reaction Rh(CH2CHCHCH2)(Cp)* + H* → Rh(CH2CHCHCH2)* + CpH* on Rh(100); harmonic transition-state theory on optB88-vdW//rev-vdW-DF2 (remark: the same calculation in rev-vdW-DF2 missed its lab check on barriers; the saddle is only one stage's, and another may be higher; DFT didn't follow the whole path); log10 of the backward rate constant in s⁻¹ (300 °C, per site at unit coverages) 4.7